Computed values

r2SCAN run on Ti2V4C3S3 (C2/c, #15) finished: heat of formation = -1.05 eV atom⁻¹
r2SCAN run on BaIn2Ga (Amm2) finished: average Bader volume of Ba = 28.1 Å3, average Bader volume of In = 30.0 Å3, average Bader volume of Ga = 26.6 Å3
r2SCAN run on Mg2PtBi (P4/mmm) finished: Bi NQCC (absolute value) = 250 MHz, highest zero-field quadrupole resonance frequency of the Bi nuclei = 41.6 MHz
HSE06 run on Na2CeO3 (C2/m, #12) finished: calculated band-gap energy = 4.34 eV
r2SCAN run on YNbPt6 (P4/mmm, #123) (remark: metallic, and in good metals electrons carry most of the heat) finished: K/μ = 2.22, longitudinal speed of sound = 4.55 km s⁻¹, transverse wave speed c_T = 2.41 km s⁻¹, average acoustic velocity = 2.70 km s⁻¹, Debye temperature (Θ_D) = 316 K, glass limit of κ_lat = 0.81 W m⁻¹ K⁻¹
r2SCAN+rVV10 run on AlPoBr (P21/c) finished: heat of formation = -0.72 eV atom⁻¹
r2SCAN run on RhAu3Zn7 (Cmcm, #63) finished: d_NN(Rh–Zn) = 2.55 angstrom, d_NN(Au–Zn) = 2.67 angstrom
r2SCAN run on Sr3Rh4As4 (Pmmm) finished: hyperbolic bandwidth = 0.00 eV, ⟨ε_2^inter⟩ (800–2500 nm) = 29